Simulation summary

Task: estimate the DD-RSH-CAM result for wurtzite CdSe in P63mc.
Answer: calculated DD-RSH-CAM band gap 2.06 eV
In experiments on CdSe (P63mc), the band gap is 1.74 eV (300 K).

Task: estimate the DD-RSH-CAM result for KBS2 in R-3c.
Answer: calculated DD-RSH-CAM band gap 5.09 eV

Task: estimate the DD-RSH-CAM result for In2AlP3 in Imm2 (against: InP).
Answer: calculated DD-RSH-CAM band gap 2.22 eV

Task: estimate the DD-RSH-CAM result for Zr3GeO8 in I-42m.
Answer: calculated DD-RSH-CAM band gap 6.74 eV

Q: What does DD-RSH-CAM give for La3BiO6 in R-3?
A: The calculated DD-RSH-CAM band gap is 4.65 eV.

Q: What does DD-RSH-CAM give for Sr3CaN2I2 in Cm?
A: The calculated DD-RSH-CAM band gap is 3.47 eV.

Task: estimate the DD-RSH-CAM result for orthorhombic ZnSiN2 in Pna21 (atoms: as cut).
Answer: calculated DD-RSH-CAM band gap 5.61 eV

Task: estimate the DD-RSH-CAM result for LaP3O9 in C2221.
Answer: calculated DD-RSH-CAM band gap 10.17 eV

Q: What does DD-RSH-CAM give for AgMgGaTe3 in C2221?
A: The calculated DD-RSH-CAM band gap is 2.36 eV.

Q: What does DD-RSH-CAM give for B1 SrS?
A: The calculated DD-RSH-CAM band gap is 4.27 eV.
In experiments on SrS (Fm-3m), the band gap is 4.1 eV (298 K).

Q: What does DD-RSH-CAM give for ThHOCl in R-3m?
A: The calculated DD-RSH-CAM band gap is 6.40 eV.

Q: What does DD-RSH-CAM give for AgTaF6 in Fm-3m?
A: The calculated DD-RSH-CAM band gap is 9.78 eV.